Calculated properties

crystal; space group; method; result
trigonal CdSb7As; P3m1; PBEsol; "ρ_calc 6.92 g/cc; total DOS at the Fermi energy 0.31 per eV per atom"
CsCaTaO4; P4/nmm; r2SCAN; "ρ_calc 6.19 g/cc; energy above the lowest-energy combination of other phases 48 meV/atom; cohesive energy (E_coh) 6.11 eV per atom"
hexagonal Pb6PdCs2; P-62m; r2SCAN+rVV10; "ρ_calc 7.81 g/cc; energy above the lowest-energy combination of other phases 73 meV/atom; cohesive energy (E_coh) 2.95 eV per atom; total DOS at the Fermi energy 0.50 per eV per atom"
orthorhombic Cd2BF4As; P212121; r2SCAN+rVV10; "ρ_calc 4.38 g/cc; energy above the lowest-energy combination of other phases 13 meV/atom; cohesive energy (E_coh) 4.02 eV per atom"